Computed values

SevenNet-l3i5 (machine-learned potential) run on intermetallic Fe3CoNi8 in Pmmm finished: formation energy from the elements = -0.1 eV/atom